Simulation summary

CoSF (P2/m) by r2SCAN -> magnetic moment per atom 0.00 μB/atom
LaCm(PO₄)₂ (I4̄m2) by r²SCAN shifted to the HSE06 gap -> refractive index at 589 nm (E ⊥ c) 1.73, c-axis refractive index at 589 nm 1.80
Cr₃V₂ (I4/mmm) by r2SCAN -> Drude plasma frequency 4.91 eV, root-mean-square Fermi velocity 3.90 ×10⁵ m/s, ρλ 8.70 ×10⁻¹⁶ Ω m², minimum unscreened plasma frequency 3.33 eV, maximum plasma energy ħω_p 5.54 eV, resistivity scaling figure of merit ρλ for the best axis 6.75 ×10⁻¹⁶ Ω m²
EuPtH6 (R-3m) by r2SCAN -> enthalpy of formation -0.49 eV atom⁻¹
LaFeIrSi2 (I-4m2) by r2SCAN -> shear modulus 71.6 GPa, Young modulus 179 GPa, Poisson ratio (ν) 0.25, crystal density 8.53 g cm⁻³, bulk modulus 115 GPa, elastic anisotropy index Aᵁ 0.50
Au₃Mn (Pmmn) by r2SCAN -> Drude plasma frequency 6.88 eV, root-mean-square Fermi velocity 9.15 ×10⁵ m/s, ρλ 10.5 ×10⁻¹⁶ Ω m², minimum unscreened plasma frequency 6.54 eV, maximum plasma energy ħω_p 7.45 eV, resistivity scaling figure of merit ρλ for the best axis 9.25 ×10⁻¹⁶ Ω m²
MnRb₂O₃ (Cmcm) by r²SCAN+U -> rubidium electric field gradient (Vzz) -4.82 ×10²¹ V/m², EFG asymmetry parameter η at the Rb site 0.19, magnitude of the Rb quadrupole coupling constant 15.6 MHz, highest-frequency Rb NQR line 7.83 MHz, manganese electric field gradient (Vzz) 5.15 ×10²¹ V/m², EFG asymmetry parameter η at the Mn site 0.20
MgHfZn4 (P6/mmm) by r2SCAN -> interband imaginary permittivity ε″ at 3 eV 16, interband imaginary permittivity ε″ at 5 eV 9.6
CaSeO4 (I41/amd) by r2SCAN -> ⟨q_Bader⟩(Ca) 1.68 e, ⟨q_Bader⟩(Se) 3.01 e, ⟨q_Bader⟩(O) -1.17 e
Ta₂MnS₆ (C2/m) by r²SCAN+rVV10 -> ratio of bulk to shear moduli (K/G) 1.55, longitudinal acoustic velocity 3.87 km s⁻¹, transverse speed of sound 2.28 km s⁻¹, Debye velocity 2.52 km s⁻¹, TD 279 K, lower limit of lattice thermal conductivity 0.65 W m⁻¹ K⁻¹
Al₂AuRu (Cmmm) by r2SCAN -> ε′(633 nm) -3.9, Im(ε) at 633 nm 11
Ti3FeB7 (Cmcm) by r2SCAN -> ⟨q_Bader⟩(Ti) 1.52 e, ⟨q_Bader⟩(Fe) 0.34 e, ⟨q_Bader⟩(B) -0.70 e
NpCu₂Ra₂Se₅ (C2/m) by r²SCAN+rVV10 -> mean Ra Bader volume 30.3 Å3, mean Cu Bader volume 14.6 Å3, mean Np Bader volume 20.2 Å3, mean Se Bader volume 31.7 Å3
TiFeMgO₄ (P4₁) by r²SCAN+U -> electron effective mass for density of states calculations 1.0 m₀, CB effective density of states at 300 K 2.6e+19 cm^-3, splitting between the lowest CB and the next like-spin CB 0.10 eV, separation between the spin-up and spin-down conduction band minima 0.40 eV, effective mass (holes) 26 m₀, mh* (DOS) 15 m₀
MgAl2GeO6 (C2/c) by r2SCAN -> electron band mass 0.46 m₀
Al₄IrY (Cmcm) by r2SCAN -> Fermi-level DOS projected onto Y 4d orbitals (per eV per Y atom) 0.43, Fermi-level DOS projected onto Ir 5d orbitals (per eV per Ir atom) 0.25, Fermi-level DOS projected onto Al 3p orbitals (per eV per Al atom) 0.19